Simulation summary

Compound	System	Method	Remark	Ionization potential [eV]
BiSbSeTe2	sheet, -3% biaxial strain in its plane	PBE	doubtful	4.94